Simulation summary

## K2WCl6 in Fm-3m
MS2 results
remark: doubtful: it includes the strain energy of another functional's geometry
formation energy from the elements: -1.4 eV/atom
experimental value: formation enthalpy = -1380 kJ/mol (single crystal, 298 K)